Calculated properties

Y₉ZrIn₆ in P1, middle impurity pair by PET-OMat-S (machine-learned potential) -> pair interaction energy E_int (negative values indicate attraction) 0.608 eV
cobalt sulfarsenide in Pca2₁ by PBEsol -> E_f -0.57 eV/atom
IrInO4 in I41md by PBEsol -> volume per atom 11.7 Å^3/atom
Ca₄MgGa₃ in P4/mmm, Vac_Ga⁰ (site 3 of 3), pure-element reservoirs, 32-atom supercell by PET-OMAD-S (machine-learned potential) -> E_form 0.85 eV
ordered Ta₀.₂Nb₀.₈ in I4/m by r²SCAN+SOC -> volume per atom 18.0 Å^3/atom
Zr₂WTiTe₈ in C2/m, nanosheet, 1-layer slab by PBEsol+DMFT -> largest long-lived d-shell local moment in the paramagnetic state 0.098 μ_B, instantaneous d-shell moment (maximum over sites) 1.550 μ_B, quasiparticle mass renormalisation 1.022
TiGeO4, (100) film, about 9 Å thick (on the ordered crystal's own axes) by TM -> calculated energy band gap 2.63 eV
RhPd₂Cu₅ in I4/mmm, (1 0 0) surface plane, slab thickness = 7.6 Å by r²SCAN -> E_vac − EF 4.87 eV
Ta4N5 in I4/m, Pb substituting for Ta, 1 in 16 by PET-OMat-S (machine-learned potential) -> substitutional energy 6.77 eV
TaMoFe₄, slab model of the (101̄0) surface, about 8 Å thick, with ruthenium in place of the outermost iron by PBEsol -> density of electronic states g(E) within roughly 0.2 eV on either side of the Fermi level 1.400 states/eV per atom, spin polarization P close to the Fermi level -5.21 %, largest local magnetic moment (spin contribution) 1.631 μ_B
ScZrIrAg in F4̄3m, (1 1 0) surface plane, slab thickness = 4.7 Å by r²SCAN+SOC -> E_vac − EF 3.70 eV
Zr₃VSe₈ in R3̄m by HSE06+D3(BJ) (remark: doubtful: the run may have ended in a false, metastable or unconverged electronic or spin state) -> density of electronic states g(E) within roughly 0.4 eV on either side of the Fermi level 0.271 states/eV per atom, spin polarization P close to the Fermi level 38.29 %, largest local magnetic moment (spin contribution) 1.835 μ_B
dibarium nitride in R3̄m by SOGGA -> density of electronic states g(E) within roughly 0.2 eV on either side of the Fermi level 0.672 states/eV per atom, average vF 2.812 10⁵ m/s
SnSi2 in P2/m, N substituting for Si (site 2 of 4), 1 in 16 by LDA (remark: doubtful: the moment doesn't fit the electron count, so bands are partly filled on this k-mesh) -> net spin magnetic moment per cell 0.624 μ_B, largest local magnetic moment (spin contribution) 0.261 μ_B
Ni₃Ga₂Al in P4/mmm, (1 1 0) surface plane, slab thickness = 8.1 Å by HSE06 -> calculated energy band gap 0.00 eV
Mg₅LaY₂ in I4/mmm, (1 0 0) surface plane, slab thickness = 10.6 Å by PBEsol -> density of electronic states g(E) within roughly 0.2 eV on either side of the Fermi level 1.159 states/eV per atom